| Crystal | Space group | System | Functional | Remark | Result |
|---|---|---|---|---|---|
| Mg5Pd6Sn | P2/m, No. 10 | point defect Li_Pd (next to 7 Mg, 6 Pd and 1 Sn), 1 in 12 | r2SCAN+D3(BJ)+SOC | - | density of states within about 0.4 eV of the Fermi energy 0.352 states/eV per atom |
| C2Ge5Si5 | P1, No. 1 | - | hybrid DFT (HSE06) | - | density of states within about 0.4 eV of the Fermi energy 0.062 states/eV per atom |
| NiPt9Ta2 | P4/mmm, No. 123 | point defect V_Pt[0] (site 3 of 4), 24-atom cell | r2SCAN+rVV10 | - | density of states within about 0.4 eV of the Fermi energy 0.492 states/eV per atom; electron spin polarization in an energy window around EF -27.79 %; total spin moment ms of the cell 2.977 μB; maximum atom-resolved spin moment 1.146 μB |
| Al2C4Ta5Ti | P-3m1, No. 164 | point defect V_Al[0], 48-atom cell | hybrid DFT (HSE06) | - | density of states within about 0.4 eV of the Fermi energy 0.259 states/eV per atom |
| NbTa2 | I4/mmm, No. 139 | point defect O_i[0], 27-atom cell | DFT (r2SCAN) | - | density of states within about 0.4 eV of the Fermi energy 1.094 states/eV per atom |
| AgSn3Zr5 | P6_3/mcm, No. 193 | - | DFT-PBEsol | - | density of states within about 0.4 eV of the Fermi energy 0.722 states/eV per atom; arithmetic mean of the Voigt and Reuss shear moduli 61.61 GPa; polycrystalline Young's modulus (Hill) 157.7 GPa; c11 216.9 GPa; c12 89.64 GPa; c13 60.31 GPa |
| Sc5Ge3 | P63/mcm | Ag substituting for Sc (15-fold site), 1 in 20 | r2SCAN+D3(BJ) | - | density of states within about 0.4 eV of the Fermi energy 0.575 states/eV per atom |
| 1T-niobium diselenide | - | - | HSE06+D3(BJ) | - | density of states within about 0.4 eV of the Fermi energy 0.416 states/eV per atom |
| Bi4InSe7 | P-3m1, No. 164 | - | r2SCAN+D3(BJ) | doubtful: the average over energy may be far from the value at the Fermi level itself, and can even change the other way | density of states within about 0.4 eV of the Fermi energy 0.234 states/eV per atom |
| Si4GeSn3 | P3m1 | neutral Ge-on-Si antisite (site 3 of 4), 32-atom cell | BEEF-vdW | - | density of states within about 0.4 eV of the Fermi energy 0.047 states/eV per atom |
| LaPd6Si4 | P-6m2, No. 187 | point defect Al_Si (9-fold site), 1 in 12 | sX-LDA | - | density of states within about 0.4 eV of the Fermi energy 0.387 states/eV per atom |
| BaIrRhP2 | I-4m2 | neutral Ir-on-Rh antisite, 25-atom cell | r2SCAN+SOC | - | density of states within about 0.4 eV of the Fermi energy 0.502 states/eV per atom |